DFT results

- Ti5Mo4Ni [P4/mmm]: MS1 computed band gap 0.00 eV
- Sr2HFBr2 [P-4m2]: PET-MAD-S 1.6 (machine-learned potential) V/N 21.9 Å^3/atom
- Ca<sub>2</sub>MnO<sub>3</sub>Br [P4/nmm]: HISS (remark: not the ground state) magnetization M 0.57 μ_B/atom
- MnCo<sub>2</sub>Fe<sub>9</sub> [P4/mmm]: HSE06 (remark: doubtful: the cell isn't fully relaxed) enthalpy of formation 0.01 eV/atom
- FrAg<sub>2</sub>CuTe<sub>2</sub> [C2/m]: r2SCAN (remark: doubtful: it relaxed to a cell whose proportions differ from the given one's by over 8%) V/N 38.9 Å^3/atom
- HfFeIr<sub>6</sub> [Fm-3m]: SevenNet-0 (machine-learned potential) (remark: not the ground state; without LO-TO splitting) highest optical phonon frequency at Γ 186 1/cm
- titanium ditelluride, atomically thin sheet: r2SCAN work function 4.94 eV
- Al<sub>2</sub>Ti<sub>2</sub>O<sub>7</sub> [C2/c]: HSE06 computed band gap 5.27 eV
- Ru<sub>9</sub>Pt [P-6m2], +1.8% shear strain between [1-100] and [11-20]: r2SCAN avg. NN distance r<sub>NN</sub> 2.626 Å, shortest Pt–neighbor distance in the first coordination shell 2.694 Å, maximum distance from Pt to its first-shell neighbors 2.781 Å
- CrRh<sub>2</sub>Ni<sub>9</sub> [P4/mmm]: SevenNet-l3i5 (machine-learned potential) B<sub>0</sub> 204 GPa
- Ag<sub>2</sub>MnSiS<sub>4</sub> [I-42m], spins up-up-down: LDA+U maximum local spin moment 4.445 μB, energy relative to the solution from a ferromagnetic initial guess -2.858 meV per Mn atom
- HoSCl [Pmmn], at 8 GPa: MACE-MPA-0+D3(BJ) (machine-learned potential) V/N 21.8 Å^3/atom
- CdSn2Se3 [I4/mmm]: TPSS density of electronic states g(E) within roughly 0.2 eV on either side of the Fermi level 0.073 states/eV per atom
- CdCr<sub>2</sub>VO<sub>6</sub> [R3]: PBEsol D<sub>calc</sub> 5.891 g/cm³, avg. NN distance r<sub>NN</sub> 1.950 Å, cell length a 5.096 Å, length of lattice vector c 13.66 Å, mean bond length between the V site and its 6 nearest neighbours 1.949 Å
- Pb<sub>2</sub>ZrSnO<sub>6</sub> [P4/mmm]: GW (G₀W₀@HSE06) computed band gap 3.37 eV
- W<sub>2</sub>VSnS<sub>8</sub> [P3m1]: LDA magnetization M 0.06 μ_B/atom
- Hf<sub>4</sub>Zn<sub>2</sub>Cd<sub>5</sub> [P2/m]: HSE06 V/N 20.3 Å^3/atom
- MoFePb2O6 [Fm-3m]: LAK (remark: doubtful) density of electronic states g(E) within roughly 0.2 eV on either side of the Fermi level 0.198 states/eV per atom, electron spin polarization in an energy window around E<sub>F</sub> -100 %, maximum local spin moment 4.004 μB
- Hf<sub>4</sub>AlC<sub>2</sub>Se [P-6m2], +1.5% biaxial strain in the (0001) plane: SG4 density of electronic states g(E) within roughly 0.2 eV on either side of the Fermi level 0.192 states/eV per atom, strain energy per atom 7.316 meV/atom, average in-plane normal stress (+ tensile, − compressive) 4.818 GPa
- LiLaPd [P-62m]: optPBE-vdW V/N 22.9 Å^3/atom
- ordered Mg<sub>0.25</sub>Cd<sub>0.25</sub>Zn<sub>0.5</sub>S [R3m]: PBEsol CBM effective mass 0.17 m0
- C<sub>8</sub>H<sub>18</sub>N<sub>2</sub>Te<sub>4</sub> [C2/m]: HSE06+D3(BJ) computed E<sub>g</sub> (direct) 1.482 eV, direction-averaged hole mass m<sub>h</sub> (harmonic mean) 0.809 m0
- GaBN<sub>2</sub> [P-4m2], +1% uniaxial strain along [110]: LDA computed E<sub>g</sub> (direct) 3.508 eV
- SbBSe [R-3m]: HSE06 (remark: doubtful: it includes the strain energy of another functional's geometry) enthalpy of formation 0.53 eV/atom
- CoNi<sub>12</sub>Cu<sub>3</sub> [P4/mmm]: r2SCAN+rVV10 enthalpy of formation 0.04 eV/atom
- Sr<sub>4</sub>TiRuO<sub>8</sub> [Cmmm]: PBEsol computed band gap 0.00 eV
- BeZnSeTe [Pmm2], -1% biaxial strain in the (010) plane: HSE06 computed E<sub>g</sub> (direct) 2.233 eV
- CoPtPd<sub>2</sub> [I-4m2]: PBEsol magnetization M 0.72 μ_B/atom
- antimony pentachloride [P2<sub>1</sub>/c], at 2 GPa: HSE06+D3(BJ) computed band gap 2.95 eV
- ordered Ge<sub>0.5</sub>Si<sub>0.5</sub>O<sub>2</sub> [I4<sub>1</sub>md], +3% biaxial strain in the (001) plane: GW (G₀W₀@PBE) computed E<sub>g</sub> (direct) 5.314 eV
- Hf2FeCoNi2GaAl [Pmm2]: SevenNet-0 (machine-learned potential) V/N 13.8 Å^3/atom
- α-zinc pyrovanadate: HSE06 computed band gap 3.99 eV